DFT results

## HfZrN2IBr (Pm)
HSEsol results
calculated smallest direct gap: 2.72 eV
density ρ: 5.96 g cm⁻³

## Cs5BiHfO3 (#36)
r²SCAN+rVV10 results
calculated smallest direct gap: 0.09 eV

## NaWS3 (P-1)
HSE06 hybrid DFT results
calculated smallest direct gap: 2.39 eV

## CaPbS2 (I41/amd)
HSE06 hybrid DFT results
calculated smallest direct gap: 2.03 eV

## SrMg2N2 (#12)
r2SCAN meta-GGA results
calculated smallest direct gap: 2.34 eV

## Ba2Sr2Zr3O8Se2 (#139)
HSE06 hybrid DFT results
calculated smallest direct gap: 2.83 eV
calculated SOC-corrected band gap: 2.67 eV

## ZnIn2TiO6 (#146)
HSE06 hybrid DFT results
calculated smallest direct gap: 4.24 eV
calculated SOC-corrected band gap: 4.16 eV

## ZnVF7 (#74)
HSE06 hybrid DFT results
calculated smallest direct gap: 3.44 eV

## Y2Si2O7 (#62)
HSE06 hybrid DFT results
calculated smallest direct gap: 7.02 eV
calculated SOC-corrected band gap: 7.02 eV

## NaMnAlO4 (#59)
HSE06 hybrid DFT results
calculated smallest direct gap: 4.36 eV

## SiC2H3F3 (#28)
HSE06 hybrid DFT results
calculated smallest direct gap: 7.64 eV

## B2TeF6 (P21)
HSE06 hybrid DFT results
calculated smallest direct gap: 2.58 eV